## α-cristobalite SiO2(101) with 4.9 single silanols per nm², etch step (*NH)(*O)2SiF + HF(g) + NH3(g) → (*O)2SiF2···*NH2 + NH3(g) (HF adding across the Si-N back bond, with NH3 as the proton's relay; NH in place of one of the site's O neighbours), 1.63 nm² cell
HSE06-D3(BJ)//r²SCAN+rVV10 results
remark: r2SCAN+rVV10 missed its lab check on barriers; a higher saddle may lie on the way; the saddle covers only a later part of the step; the saddle covers only part of the step
reverse reaction barrier with the products still adsorbed: 0.20 eV